Computed values

r²SCAN predicts that orthorhombic ReThB4 (space group #65) has a ρλ along the worst axis of 36.7 ×10⁻¹⁶ Ω m².